When a Si dangling bond with mixed back-bonding (two C, one N) near nitrided-SiO₂-covered 4H-SiC(112̄0) (0.6 Å into the 4H-SiC from interface 2, total charge 0, reaction: Si-H + H2O → Si-OH + H2) is calculated with HSE06 + transition-state theory with a kT/h prefactor (remark: one path at one site in one model; an end point may not be fully relaxed; not checked against measurements), the common logarithm of the forward rate coefficient in s⁻¹, with zero-point correction, at 125 °C is 7.7, the common logarithm of the forward rate coefficient in s⁻¹, with zero-point correction, at 400 °C is 10.0, the log10 kr (s⁻¹, ZPE-corrected, T = 125 °C) is -19.2 and the log10 kr (s⁻¹, ZPE-corrected, T = 400 °C) is -5.8.
When near-interfacial V_O in an amorphous SiO₂/InGaZnO₄ bilayer, both layers amorphous (0.1 Å into the amorphous SiO2 from interface 2, total charge +1, reaction: H in the O vacancy → the vacancy + H on a nearby anion) is calculated with HSE06 + transition-state theory with a kT/h prefactor (remark: one path at one site in one model; may include a change elsewhere in the stack; not checked against measurements), the common logarithm of the forward rate coefficient in s⁻¹, with zero-point correction, at 125 °C is -8.9, the common logarithm of the forward rate coefficient in s⁻¹, with zero-point correction, at 400 °C is 0.2, the log10 kr (s⁻¹, ZPE-corrected, T = 125 °C) is -2.0 and the log10 kr (s⁻¹, ZPE-corrected, T = 400 °C) is 4.3.
When a regular Si-N bond near the interface of nitrided SiO2 on Si(001) (1.5 Å into the amorphous SiO2 from interface 1, total charge 0, reaction: Si-N + HF → Si-F + H-N) is calculated with HISS + transition-state theory with a kT/h prefactor (remark: one path at one site in one model; may include a change elsewhere in the stack; more than one step, with one saddle converged; not checked against measurements), the common logarithm of the forward rate coefficient in s⁻¹, with zero-point correction, at 125 °C is 3.8, the common logarithm of the forward rate coefficient in s⁻¹, with zero-point correction, at 400 °C is 7.8, the log10 kr (s⁻¹, ZPE-corrected, T = 125 °C) is -5.8 and the log10 kr (s⁻¹, ZPE-corrected, T = 400 °C) is 2.1.
We ran HSE06 + transition-state theory with a kT/h prefactor on a Si dangling bond (backed by two Si and one Ge, a model of the Pb1 centre) near the interface of SiO₂ on strained Si₀.₇₅Ge₀.₂₅(001), lattice-matched in-plane to Si (1.0 Å into the Si0.75Ge0.25 from interface 1, total charge 0, reaction: Si• + HCl → Si-Cl + H) (remark: one path at one site in one model; a route with other bond changes is lower; not checked against measurements) and found that its common logarithm of the forward rate coefficient in s⁻¹, with zero-point correction, at 125 °C is -6.1, its common logarithm of the forward rate coefficient in s⁻¹, with zero-point correction, at 400 °C is 1.9, its log10 kr (s⁻¹, ZPE-corrected, T = 125 °C) is 7.8 and its log10 kr (s⁻¹, ZPE-corrected, T = 400 °C) is 10.1.
When silicon dangling bond with two Si neighbors and one O neighbor, near the interface of a HfO₂/SiO₂ bilayer on Si(001) (0.6 Å into the Si from interface 1, the upper (001) face of Si against SiO2, total charge 0, reaction: Si-Cl + H2O → Si-OH + HCl) is calculated with HSE06 + transition-state theory with a kT/h prefactor (remark: one path at one site in one model; the bonds that change differ from those named; not checked against measurements), the common logarithm of the forward rate coefficient in s⁻¹, with zero-point correction, at 125 °C is 8.5, the common logarithm of the forward rate coefficient in s⁻¹, with zero-point correction, at 400 °C is 10.5, the log10 kr (s⁻¹, ZPE-corrected, T = 125 °C) is -26.8 and the log10 kr (s⁻¹, ZPE-corrected, T = 400 °C) is -10.4.
We ran r2SCAN + transition-state theory with a kT/h prefactor on V_O near the interfaces of SiO₂ on polar-terminated GaN (0.7 Å into the amorphous SiO2 from interface 1, the Ga face, (0001), of GaN against SiO2, total charge 0, reaction: the O vacancy + H2 → 2 H on its cations) (remark: one path at one site in one model; not checked against measurements) and found that its common logarithm of the forward rate coefficient in s⁻¹, with zero-point correction, at 125 °C is 8.8, its common logarithm of the forward rate coefficient in s⁻¹, with zero-point correction, at 400 °C is 10.7, its log10 kr (s⁻¹, ZPE-corrected, T = 125 °C) is -7.7 and its log10 kr (s⁻¹, ZPE-corrected, T = 400 °C) is 0.9.
We ran HISS + transition-state theory with a kT/h prefactor on near-interfacial V_O in an amorphous HfO₂/InGa₃Zn₂O₈ bilayer, both layers amorphous (2.5 Å into the amorphous InGa3Zn2O8 from interface 1, total charge +1, reaction: H in the O vacancy → the vacancy + H on a nearby anion) (remark: one path at one site in one model; not checked against measurements) and found that its common logarithm of the forward rate coefficient in s⁻¹, with zero-point correction, at 125 °C is 1.1, its common logarithm of the forward rate coefficient in s⁻¹, with zero-point correction, at 400 °C is 6.2, its log10 kr (s⁻¹, ZPE-corrected, T = 125 °C) is 4.3 and its log10 kr (s⁻¹, ZPE-corrected, T = 400 °C) is 8.1.
When intact Al–O bond near the amorphous Al₂O₃/amorphous InGaZnO₄ interface (0.8 Å into the amorphous Al2O3 from interface 2, total charge 0, reaction: Al-O + H2 → Al-H + H-O) is calculated with HISS + transition-state theory with a kT/h prefactor (remark: one path at one site in one model; not checked against measurements), the common logarithm of the forward rate coefficient in s⁻¹, with zero-point correction, at 125 °C is 4.0 and the common logarithm of the forward rate coefficient in s⁻¹, with zero-point correction, at 400 °C is 7.9.
We ran r2SCAN+rVV10 + transition-state theory with a kT/h prefactor on a regular Si-N bond near the interface of Si3N4 on the polar faces of GaN (1.1 Å into the amorphous Si3N4 from interface 2, the N face, (000-1), of GaN against Si3N4, total charge 0, reaction: Si-N + H2O → Si-OH + H-N) (remark: one path at one site in one model; the bonds that change differ from those named; an end point may not be fully relaxed; may include a change elsewhere in the stack; more than one step, with one saddle converged; not checked against measurements) and found that its common logarithm of the forward rate coefficient in s⁻¹, with zero-point correction, at 125 °C is -8.0 and its common logarithm of the forward rate coefficient in s⁻¹, with zero-point correction, at 400 °C is 0.7.
We ran RPBE + transition-state theory with a kT/h prefactor on a Si dangling bond (backed by three Si, a model of the Pb1 centre) near the interface of Si4O5N2 on Si(001) (1.0 Å into the Si from interface 2, total charge 0, reaction: Si-H + HF → Si-F + H2) (remark: one path at one site in one model; not checked against measurements) and found that its common logarithm of the forward rate coefficient in s⁻¹, with zero-point correction, at 125 °C is -0.9, its common logarithm of the forward rate coefficient in s⁻¹, with zero-point correction, at 400 °C is 5.0, its log10 kr (s⁻¹, ZPE-corrected, T = 125 °C) is -7.5 and its log10 kr (s⁻¹, ZPE-corrected, T = 400 °C) is 1.0.